Simulation summary

formula; system; theory; remark; result
a-SiO2 with a surface OH coverage of 4.1 per nm²; "reaction [C6H5O]* + Ru(tmm)(CO)3 → [C6H5O]Ru(tmm)(CO)2* + CO (Ru(tmm)(CO)3 = tricarbonyl(trimethylenemethane)ruthenium) at a full inhibitor layer of phenol (bound by phenol + OH* → C6H5O* + H2O; 4.1 per nm²), less one molecule per cell,, A = 1.45 nm², P = 10 Pa"; transition-state theory on optB88-vdW//r2SCAN+rVV10; "not checked against measurements; from a constrained structure, not a true saddle; one patch of a glass that a learned potential made; the slab has a lower form; with estimated vibrations"; "Arrhenius activation energy of the reaction from the adsorbed state (250 °C) 2.38 eV; log10 of the rate constant of the reaction from the adsorbed state in s⁻¹ (250 °C) -11.0; log10 of the reverse rate constant in s⁻¹ (250 °C) 11.1; log10 of the reaction probability per collision (250 °C) -21.9"
unpassivated a-HfO2 slab without adsorbates; reaction Ru(PhEt)(Et-chd) → Ru(PhEt)* + Et-chd (Ru(PhEt)(Et-chd) = (1-ethyl-1,4-cyclohexadiene)(ethylbenzene)ruthenium), lateral cell area: 1.19 nm²; rev-vdW-DF2//r2SCAN+rVV10; "not checked against measurements; one patch of a glass that a learned potential made"; "reaction energy (from the separated reactants to the adsorbed products) -1.00 eV; reaction energy (from the separated reactants to the separated products) -0.24 eV"